First-principles data

Formula & Symmetry & System & Method & Computed ε(lowest unoccupied) − ε(highest occupied) [eV] \\
\hline
monoclinic Sn$_{2}$Ge$_{3}$Si$_{3}$ & Cm, no. 8 & As$_\text{Si}$ center (next to 2 Ge, 1 Si and 1 Sn), 16.7% As & DFT-PBE & 0.000 \\
tsumoite (bismuth monotelluride) & - & - & DFT (LDA) & 0.046 \\